amorphous In2O3-doped ZnO (11.7 mol% In2O3) was studied in r2SCAN+rVV10 (remark: a learned potential made the glass), where its mass density ρm equals 5.929 g/cc, its elastic modulus equals 93.8 GPa, its average number of nearest neighbors per cation equals 4.38, its avg. bond length equals 2.025 Å and its energy of formation equals -1.58 eV/atom.
a-Se60Ge22Si18 was studied in HSE06 hybrid DFT (remark: a learned potential made the glass), where its calculated Eg (without band tails) equals 2.39 eV.
a-Ta2O5-HfO2 (molar ratio 75.4:24.6) was studied in r2SCAN meta-GGA (remark: a learned potential made the glass), where its zero-frequency dielectric constant equals 18.1.
Within r2SCAN meta-GGA, amorphous Si66B34 oxynitride with 13% N (remark: a learned potential made the glass) is found to have a zero-frequency dielectric constant of 4.04.
Within r2SCAN+rVV10, amorphous Al67Hf18Si15 oxide (remark: a learned potential made the glass) is found to have a mass density ρm of 4.385 g/cc, an elastic modulus of 140 GPa, an average number of nearest neighbors per cation of 4.84, an avg. bond length of 1.860 Å and an energy of formation of -3.27 eV/atom.
a-SiO2–Y2O3 (78.8 mol% SiO2, 21.2 mol% Y2O3) was studied in r2SCAN meta-GGA (remark: a learned potential made the glass), where its ΔEf equals -3.203 eV/atom.
a-Al0.59Si0.22Zr0.19O1.53N0.12 was studied in r2SCAN meta-GGA (remark: a learned potential made the glass), where its zero-frequency dielectric constant equals 9.74.
Within r2SCAN with HSE06's shift, a-Ge37Se34Te29 (remark: a learned potential made the glass; this method failed a lab check: Tauc gap, between like materials) is found to have a calculated optical band gap Eg from the Tauc plot of 0.928 eV.
Within r2SCAN with HSE06's shift, a-Te42Ge36Se22 (remark: a learned potential made the glass) is found to have a real part of the refractive index at 1550 nm of 3.601.
Within r2SCAN+rVV10, a-TiO2–ZrO2–Ta2O5 (71.7 mol% TiO2, 21.4 mol% ZrO2, 7 mol% Ta2O5) (remark: a learned potential made the glass) is found to have a mass density ρm of 4.939 g/cc, an elastic modulus of 123 GPa, an average number of nearest neighbors per cation of 5.90, an avg. bond length of 1.995 Å and an energy of formation of -3.33 eV/atom.
Within r2SCAN+rVV10, a-Sb10Se90 (remark: a learned potential made the glass) is found to have a mass density ρm of 4.442 g/cc, an elastic modulus of 13.3 GPa, an average CN of 2.14, an avg. bond length of 2.446 Å and an energy of formation of 0.0393 eV/atom.
Within r2SCAN+rVV10, amorphous Sn70Zn25In5 oxide (remark: a learned potential made the glass) is found to have a mass density ρm of 6.478 g/cc, an elastic modulus of 123 GPa, an average number of nearest neighbors per cation of 5.47, an avg. bond length of 2.053 Å and an energy of formation of -1.73 eV/atom.
amorphous Ge10Te90 was studied in r2SCAN+rVV10 (remark: a learned potential made the glass), where its mass density ρm equals 5.575 g/cc, its elastic modulus equals 18.3 GPa, its average CN equals 2.43, its avg. bond length equals 2.786 Å and its energy of formation equals 0.107 eV/atom.
Within r2SCAN meta-GGA, amorphous Si60Al40 oxynitride with 30% N (remark: a learned potential made the glass) is found to have a ΔEf of -2.345 eV/atom.
a-ZnO–In2O3–SiO2 (51.9 mol% ZnO, 23.5 mol% In2O3, 24.7 mol% SiO2) was studied in r2SCAN+rVV10 (remark: a learned potential made the glass), where its mass density ρm equals 5.450 g/cc, its elastic modulus equals 89.8 GPa, its average number of nearest neighbors per cation equals 4.69, its avg. bond length equals 2.002 Å and its energy of formation equals -1.98 eV/atom.
Within r2SCAN with HSE06's shift, amorphous Si44C28N28 at 2.379 g/cm³ (remark: a learned potential made the glass; this method failed a lab check: refractive index) is found to have a real part of the refractive index at 633 nm of 2.421.